Simulation summary

| formula | space group | method | result |
|---|---|---|---|
| SrRh5P3 | Cmcm | r2SCAN meta-GGA | unscreened Drude plasma energy 2.05 eV; minimum principal-axis bare plasma energy ħω_p,min 1.88 eV; lowest plasmon energy 17.54 eV; opaque-surface solar absorptance α_sol 46 %; luminous transmittance of a 10 nm thick film 21 %; width of the hyperbolic region 0.00 eV |
| YZrZn | Cmcm | r2SCAN meta-GGA | average Bader charge of Y 1.40 e; average Bader charge of Zr -0.02 e; average Bader charge of Zn -1.38 e |
| LaBiSe3 | Pnma | r2SCAN+rVV10 shifted to the HSE06 gap | refractive index extrapolated to infinite wavelength 3.42; electronic part of the relative permittivity (εel) 11.7; RI at 589 nm 4.28; Δn (long-wavelength limit) 0.093; birefringence (λ = 589 nm) 0.173; optical absorption edge at 1 μm⁻¹ (direct transitions only) 2.03 eV |
| CrO(PO4) | Pnma | r2SCAN+U | average Bader charge of Cr 2.22 e; average Bader charge of P 3.90 e; average Bader charge of O -1.22 e |
| Ti2RhCu | I4/mmm | r2SCAN meta-GGA | interband ε2 at 0.5 eV 74; interband ε2 at 0.75 eV 62; interband ε2 at 1 eV 46; interband ε2 at 1.25 eV 31; interband ε2 at 1.5 eV 24; interband ε2 at 2 eV 13 |
| BaInCrF6 | P3m1 | r2SCAN+U | average electron effective mass 6.00 m_0 |
| ZrPdGa2 | Cmcm | r2SCAN meta-GGA | gallium 4p occupation number per atom 2.3; EF-referenced center of mass of the occupied Ga 4p partial DOS -3.62 eV |
| BaDyFe4O7 | P2_1 | r2SCAN+U shifted to the HSE06 gap | refractive index extrapolated to infinite wavelength 2.07; electronic part of the relative permittivity (εel) 4.27; RI at 589 nm 2.23; Δn (long-wavelength limit) 0.041; birefringence (λ = 589 nm) 0.131; optical absorption edge at 1 μm⁻¹ (direct transitions only) 2.34 eV |
| Tl2GeTe5 | P4/mbm | r2SCAN+rVV10 | thallium 6s occupation number per atom 1.9; EF-referenced center of mass of the occupied Tl 6s partial DOS -5.17 eV; thallium 6p occupation number per atom 1.1; germanium 4s occupation number per atom 1.5; EF-referenced center of mass of the occupied Ge 4s partial DOS -9.51 eV; germanium 4p occupation number per atom 2.5 |
| TaW3Mo4 | Immm | r2SCAN meta-GGA | W–Mo nearest-neighbor distance 2.71 Å; Ta–W nearest-neighbor distance 2.75 Å |
| RaCuO2 | Cmcm | r2SCAN shifted to the HSE06 gap | refractive index extrapolated to infinite wavelength 2.24; electronic part of the relative permittivity (εel) 5.03; RI at 589 nm 2.45; Δn (long-wavelength limit) 0.867; birefringence (λ = 589 nm) 1.260; optical absorption edge at 1 μm⁻¹ (direct transitions only) 3.14 eV |
| TiCu5 | Cmmm | r2SCAN meta-GGA | average interband ε₂ between 800 and 2500 nm 30 |
| YZrGe | P4/nmm | r2SCAN meta-GGA | interband ε2 at 0.5 eV 38; interband ε2 at 0.75 eV 25; interband ε2 at 1 eV 22; interband ε2 at 1.25 eV 16; interband ε2 at 1.5 eV 18; interband ε2 at 2 eV 16 |
| EuYIn2 | P4/mmm | r2SCAN meta-GGA | volume 28.4 Å³ per atom |
| CrVSe4 | P2/m | r2SCAN+rVV10 | 3d-projected local density of states at the Fermi level per eV per chromium atom 0.15; 3d-projected local density of states at the Fermi level per eV per vanadium atom 0.36; 4p-projected local density of states at the Fermi level per eV per selenium atom 0.11 |
| Fr2U3S6 | C2/m | r2SCAN+rVV10 | g(EF) 0.34 per eV per atom |
| C17H11Cl2N3O | P-1 | r2SCAN+rVV10 | electron effective mass along an axis tilted 19 degrees from [10−1] 2.0 m_0; effective electron mass at 20° to the b* axis 11 m_0; electron effective mass along an axis tilted 27 degrees from [101] 49 m_0 |
| Nb2NiSe4S2 | C2/m | r2SCAN+rVV10 | Ni–S nearest-neighbor distance 2.18 Å; Ni–Se nearest-neighbor distance 2.32 Å; Nb–S nearest-neighbor distance 2.47 Å; Nb–Se nearest-neighbor distance 2.62 Å |
| Cs4SiS4 | P4_2/nmc | r2SCAN+rVV10 | Si–S nearest-neighbor distance 2.14 Å; Cs–S nearest-neighbor distance 3.46 Å |
| Ba8IrIn2 | C2/m | r2SCAN meta-GGA | volume 42.8 Å³ per atom |
| FeRh4PdGa2 | P4/mmm | r2SCAN meta-GGA | magnetic moment per atom 0.75 μB/atom |
| CsCrP2S7 | C2 | r2SCAN meta-GGA | maximum integrated spin magnetization within an atomic sphere 2.73 Bohr magnetons |
| CeRh | Cmcm | r2SCAN meta-GGA | volume-normalised absorption cross-section of a small spherical particle in water over 400–700 nm 9.8 μm²/μm³; volume-normalised absorption cross-section of a small spherical particle in water over 700–1350 nm 4.5 μm²/μm³ |
| NbNiSn | F-43m | r2SCAN meta-GGA | volume-normalised absorption cross-section of a small spherical particle in water over 400–700 nm 8.0 μm²/μm³; volume-normalised absorption cross-section of a small spherical particle in water over 700–1350 nm 3.0 μm²/μm³ |
| Ti2InC | R3m | r2SCAN meta-GGA | maximum ρλ over the transport axes 113 ×10⁻¹⁶ Ω m² |
| Sr2PtAl | R3m | r2SCAN+rVV10 | interband ε2 at 3 eV 3.0; interband ε2 at 5 eV 3.0 |
| CsHo3Te5 | Pnma | r2SCAN+rVV10 | Te 5p-band center vs. VBM (occupied states) -1.95 eV |
| SrYAgS3 | Pnma | r2SCAN meta-GGA | Y-site Vzz 3.52 ×10²¹ V/m²; EFG asymmetry parameter η at the Y site 0.38 |
| RbCdCrF6 | Imma | r2SCAN+U shifted to the HSE06 gap | refractive index extrapolated to infinite wavelength 1.50; electronic part of the relative permittivity (εel) 2.26; RI at 589 nm 1.51; Δn (long-wavelength limit) 0.024; birefringence (λ = 589 nm) 0.026; Abbe number 68 |
| La2SeS | P4/mmm | r2SCAN+rVV10 | interband ε2 at 0.5 eV 8.7; interband ε2 at 0.75 eV 4.7; interband ε2 at 1 eV 2.8; interband ε2 at 1.25 eV 2.0; interband ε2 at 1.5 eV 2.0; interband ε2 at 2 eV 1.8 |
| CuInSiTe4 | I-4 | r2SCAN+rVV10 | Si–Te nearest-neighbor distance 2.53 Å; Cu–Te nearest-neighbor distance 2.57 Å; In–Te nearest-neighbor distance 2.81 Å |
| Tl3ThF7 | Cm | r2SCAN meta-GGA | ΔE(VB1–VB2) 0.03 eV |